When the Σ83 (735)[11-2] symmetric tilt grain boundary in CsCl-type IrAl is calculated with r²SCAN (remark: not checked against measurements), the work of separation (W_sep) is 3.31 J m⁻².
We ran r²SCAN on C on Si's site at the perfect 60° dislocation in Si (space group Fd-3m, No. 227) (Burgers vector 1/2⟨110⟩, line along ⟨110⟩, glide plane (111), core structure: glide set, with a 5/7 ring and its core atoms paired along the line, one defect per 15.4 Å of line) and found that its d_NN(C), bulk, q = 0 is 2.01 Å, its Löwdin charge of C in the bulk, charge state 0 is -0.77 e and its relaxation volume in the bulk, charge state 0 is -25.1 Å3.